Calculated properties

[r²SCAN] Ta at the Σ9 (114)[1-10] symmetric tilt grain boundary in bcc Mo, substituting for Mo, 2.37 solute atoms per nm²: closest Ta-Mo approach = 2.70 Å, Ta solute Bader net charge = 0.84 e, change in grain boundary normal expansion with respect to the clean boundary = 0.04 Å